Simulation summary

At the G0W0@ωB97X-D3(BJ)//ωB97X-D3(BJ) level, gaseous TeMe(NCO) (name: (isocyanato)(methyl)tellurium) shows a vertical ionization energy from occupied level 1 (counted from the HOMO, degenerate levels as one) of 8.2 eV. According to G0W0@ωB97X-D3(BJ)//ωB97X-D3(BJ), gaseous Ga(OEt)3 (name: triethoxogallium) has a vertical ionization energy from occupied level 1 (counted from the HOMO, degenerate levels as one) of 10.3 eV.